Simulation summary

[DFT (PBEsol)] WNb2C3 in P-3m1, +1% biaxial strain in the (0001) plane: density of states within about 0.2 eV of the Fermi energy = 0.410 states/eV per atom
[DFT (PBEsol)] MgZrAgTl in F-43m (remark: without LO-TO splitting): maximum zone-center phonon frequency (no LO-TO splitting) = 236 cm⁻¹
[DFT (PBE)] corundum-type Ti2O3 in R-3c, -0.5% uniaxial strain along [11-20]: energy relative to the unstrained structure = 0.237 meV/atom, stress along the uniaxial loading direction (positive for tension) = -1.094 GPa
[DFT (PBE)] wurtzite BN, +1% uniaxial strain along [1-100]: theoretical VBM–CBM gap = 5.21 eV [experiment: unstrained BN (hexagonal, P63/mmc): band gap 5.96 eV (indirect)]
[DFT (PBE)] SrHfO3 in Imma: cell volume per atom = 14.0 Å³/atom
[DFT (PBE)] LaNbO4 in Cmmm (remark: doubtful: it includes the strain energy of another functional's geometry): ΔEf = -2.83 eV per atom
[GW (G0W0@PBEsol)] GeZrTi2O8 in Cmm2: theoretical minimum direct energy gap = 3.185 eV
[revTPSS] SnWTe4 in P-6m2 (remark: doubtful: it includes the strain energy of another functional's geometry): ΔEf = -0.02 eV per atom
[DFT (PBE)] Sr2TiPbO6 in Fm-3m (remark: doubtful): directionally averaged hole effective mass (harmonic mean) = 1.188 m_e
[PBE+D3] BiSbS3, two-dimensional structure (remark: doubtful): E_vac − E_CBM = 5.21 eV
[DFT (PBE)] Na6O2BrI in P4/mmm, +1% biaxial strain in the (100) plane: c-axis length = 9.443 Å, theoretical density = 3.019 g/cm³, nearest-neighbor distance averaged over all atoms = 2.531 Å, shortest center-to-vertex distance in the I coordination polyhedron = 3.313 Å, longest I–X distance (X = first-shell neighbor) = 3.385 Å, εzz (z normal to the (100) plane) = -0.566 %
[SevenNet-l3i5 (machine-learned potential)] Sn4Si3C in P3m1: wavenumber of the lowest-lying optical phonon at the Brillouin zone centre (negative if imaginary) = 45.03 cm⁻¹
[DFT (LDA)] Sn4S7Se in P3m1: directionally averaged hole effective mass (harmonic mean) = 0.564 m_e
[PBEsol0] In2Ga4ScAlSe12 in P1, -0.75% biaxial strain in the (010) plane: theoretical VBM–CBM gap = 1.93 eV
[hybrid DFT (HSE06)] baddeleyite-type TiO2: theoretical VBM–CBM gap = 3.71 eV [experiment: TiO2 (phase not stated): band gap 3.2 eV (bulk)]
[DFT (PBE)] TiFe15Al4 in P4/mmm: unit-cell parameter a = 3.601 Å, c-axis length = 18.82 Å
[PBE+U] Li2MnTa2O7 in Cmcm: net magnetic moment μ = 0.00 μ_B/atom
[AM05] CoAgCu in P3m1: net magnetic moment μ = 0.00 μ_B/atom
[DFT (PBEsol)] FePd in Pm-3m (remark: not the ground state; without LO-TO splitting): maximum zone-center phonon frequency (no LO-TO splitting) = 181 cm⁻¹
[PET-OMat-S+D3(BJ) (machine-learned potential)] ordered In0.5Ga0.5Se in R3m, +2% biaxial strain in the (0001) plane: energy relative to the unstrained structure = 5.765 meV/atom, mean in-plane normal stress in the tension-positive convention = 1.670 GPa
[DFT (PBE)] LaAgSTe in P2_1/c, +0.8% biaxial strain in the (010) plane: longest La–X distance (X = first-shell neighbor) = 3.013 Å, εzz (z normal to the (010) plane) = -0.673 %
[DFT (PBE)] Pb2ZnSTe2 in P3m1 (remark: doubtful): conduction-band effective mass = 0.22 m_e
[HSE06@PBE] Al2PAs in P3m1, -2% biaxial strain in the (0001) plane: theoretical minimum direct energy gap = 2.867 eV
[DFT (PBEsol)] Ge2SiN4 in Imma, +5.4% shear strain between [001] and [100]: energy relative to the unstrained structure = 21.98 meV/atom, stress in shear = 13.76 GPa